Relaxed structures from a DFT study of the gas-phase protolysis Al(CH3)2(NH2) + NH3 → Al(CH3)(NH2)2 + CH4

They can include metastable forms and fragments. Learned potentials proposed many of the starting structures.

The reactants' complex (1 Al, 2 C, 11 H and 2 N atoms, singlet), relaxed in ωB97X-D3(BJ):
16
pbc="F F F"
Al 0.315 0.051 0.077
C -0.182 -0.173 1.974
H 0.53 0.345 2.641
H -0.19 -1.232 2.292
H -1.181 0.24 2.206
C 0.177 1.819 -0.79
H 0.92 2.526 -0.381
H 0.357 1.775 -1.88
H -0.813 2.29 -0.646
N 1.654 -1.021 -0.521
H 2.114 -1.702 0.066
H 2.289 -0.748 -1.257
N -1.303 -0.905 -0.821
H -1.312 -1.875 -0.52
H -1.17 -0.898 -1.829
H -2.206 -0.491 -0.61
